When TiP₂S₆ in Fdd2 is calculated with r²SCAN+rVV10, the bulk modulus is 16 GPa.
We ran DFT-r2SCAN on MnFeGa in Pnma and found that its bulk modulus is 125 GPa.
We ran DFT-r2SCAN on vanadium phosphide in I4₁md and found that its bulk modulus is 187 GPa.
When BaGdCo₂O₅ in P4/mmm is calculated with r²SCAN+U, the bulk modulus is 141 GPa.